{"compound": "wurtzite AlN", "system": "sulfur–germanium defect pair (SN–GeAl), charge -1, spin 1/2, about Cs symmetry, nucleus: N with 4 Al at 1.81 to 2.03 Å, 2.57 Å from the atom with the most spin", "method": "PBEsol on HSE06 geometries", "a_iso(¹⁴N) [MHz]": 5.97, "¹⁴N dipolar HFCC A_dip (A∥ = A_iso + 2A_dip) [MHz]": 1.32, "¹⁴N nuclear quadrupole coupling constant [MHz]": -0.83, "Voronoi atomic spin population ρ [electrons]": 0.027}
{"compound": "BN", "space_group": "F-43m, no. 216", "system": "hydrogen–vacancy defect pair (H_i–Va_B), charge 0, spin 1, about C3v symmetry, nucleus: N with 4 B at 1.56 to 1.58 Å, 2.45 Å from the atom with the most spin, mean of 3 alike", "method": "HSE06", "a_iso(¹⁴N) [MHz]": 2.67, "¹⁴N dipolar HFCC A_dip (A∥ = A_iso + 2A_dip) [MHz]": 1.09, "¹⁴N nuclear quadrupole coupling constant [MHz]": 0.14, "asymmetry parameter η": 0.26, "Voronoi atomic spin population ρ [electrons]": 0.033, "s contribution to the site's PAW-sphere spin magnetisation [electrons]": 0.002}